First-principles data

Formula, Method, Result
"CH₃CHCHCH adsorbate on PtSi(011) with Si termination, indexed with axes b < a < c", rev-vdW-DF2, shortest bond from adsorbate C to surface Si 1.86 Å; longest C-C bond length within the adsorbate 1.53 Å
CH3CHC adsorbed on Sc/Si-terminated ScSi(010) (axes c < a < b), rev-vdW-DF2, shortest bond from adsorbate C to surface Si 1.88 Å; shortest bond from adsorbate C to surface Sc 2.36 Å; shortest bond from adsorbate H to surface Sc 2.24 Å; longest C-C bond length within the adsorbate 1.52 Å; longest C-H bond length within the adsorbate 1.13 Å